{"formula": "TiPdNiGa", "sg": "F-43m", "xc": "DFT-LDA", "remark": "without LO-TO splitting", "highest zone-center phonon [cm⁻¹]": 232}
{"formula": "hexagonal Mo₂P₃", "sg": "P-6m2", "case": "ε_biax = +0.75% in the (0001) plane", "xc": "HSE06 hybrid DFT", "remark": "without LO-TO splitting", "highest zone-center phonon [cm⁻¹]": 587}
{"formula": "rhombohedral Mg₂Cd₃Se₃Te₂", "sg": "R3m", "xc": "SevenNet-0 (machine-learned potential)", "volume [Å³ per atom]": 31}
{"formula": "monoclinic PdNb₂Se₆", "sg": "C2/m", "xc": "r²SCAN+rVV10", "density of states within about 0.2 eV of the Fermi level [states/eV per atom]": 0.154}